First-principles data

Within PBE0-D3(BJ) on r2SCAN+rVV10 geometries, the reaction In-O + HBr → In-Br + H-O of one molecule with one In-O bond in glassy InGaZnO4 (at one 2.08 Å bond picked as typical, with the attacked In bonded to 6 O, and the leaving O to 2 Ga and 2 In at angles of 104°, 122° and 131° to the bond) (remark: the same calculation in r2SCAN+rVV10 missed its lab check on reaction energies; a learned potential made the glass; other bonds change too; the search is unsure in glasses with a metal; the molecule falls apart with no barrier; the attacked bond doesn't fully break) is found to have a reaction energy relative to the gas-phase molecule and the pristine glass (negative = exothermic) of 1.40 eV.
the reaction Ru(dmpd)2* → Ru(dmpd)* + dmpd* on Ru(0001) precovered with 7.5 NH per nm² (1.59 nm² cell, dmpd: 2,4-dimethylpentadienyl) was studied in rev-vdW-DF2 (remark: this method missed its lab check on clean surfaces' barriers; the layer has a lower arrangement that the search missed; the saddle has no imaginary mode on a rigid slab; the saddle is mainly another motion than the bond's breaking), where its barrier height from the adsorbed reactant to the transition state equals 1.76 eV and its transition-state energy referenced to the vapor-phase reactant equals 1.50 eV.
Within rev-vdW-DF2//r2SCAN+rVV10, the etch reaction FeF3(s) + 3 Hhfac(g) → Fe(hfac)3(g) + 3 HF(g) of bulk FeF3 (space group R-3c) (remark: only r2SCAN+rVV10 has a lab check's verdict; another spin state is close in energy) is found to have a total reaction energy per atom removed of 1.01 eV.
the reaction Zr(N(CH3)2)2(Cp)* → Zr(N(CH3)2)2* + (Cp)* on Al-terminated D023-ZrAl3(110) was studied in harmonic transition-state theory on r2SCAN+rVV10//rev-vdW-DF2 (remark: the same calculation in rev-vdW-DF2 missed its lab check on barriers; the saddle has no imaginary mode on a rigid slab), where its log₁₀ of the forward rate constant k_f (s⁻¹) at 200 °C equals -12.5, its log₁₀ of the forward rate constant k_f (s⁻¹) at 300 °C equals -7.9, its log₁₀ of the forward rate constant k_f (s⁻¹) at 400 °C equals -4.6 and its log10 k_b (s⁻¹ per site, unit coverages) at 300 °C equals -2.3.